Computed values

orthorhombic SrAl2SnO6 [Imm2, No. 44] was studied in MACE-MPA-0 (machine-learned potential), where its heat of formation equals -2.62 eV per atom.
Tl5AgSe3 [P-62m] was studied in DFT-LDA (remark: doubtful: it includes the strain energy of another functional's geometry), where its heat of formation equals -0.04 eV per atom.
Within rVV10, trigonal VMoBr6 [P-31m, No. 162] is found to have a heat of formation of -0.99 eV per atom.
Within r2SCAN meta-GGA, trigonal Al2InGaSe6 [P-3m1, No. 164] is found to have a heat of formation of -0.67 eV per atom.
rhombohedral NaAsNCl [R3m, No. 160] was studied in PET-MAD-S 1.6 (machine-learned potential), where its heat of formation equals -0.39 eV per atom.
monoclinic Sn2Ge2SeTe3 [Cm, No. 8] was studied in r2SCAN meta-GGA (remark: doubtful: it includes the strain energy of another functional's geometry), where its heat of formation equals -0.17 eV per atom.
orthorhombic K7MnAs4 [Pmn21, No. 31] was studied in GGA-PBE, where its heat of formation equals -0.32 eV per atom.
CuInHfTiO6 [R3] was studied in RPBE (remark: doubtful: it includes the strain energy of another functional's geometry), where its heat of formation equals -2.11 eV per atom.